First-principles data

Cu$_{5}$Pd$_{4}$ (space group C2/m), keeping the Pd$_{4}$Ag$_{5}$ lattice | PBEsol | reflectance R at λ = 589 nm: 59.01 % | index of refraction at 589 nm: 2.005 | imaginary part of the refractive index at 589 nm: 3.246 | index of refraction at 193 nm: 0.988 | imaginary part of the refractive index at 193 nm: 1.432
GaHg$_{2}$AgS$_{2}$Se$_{2}$ (space group Cm) | HSE06 | theoretical bandgap energy: 0.68 eV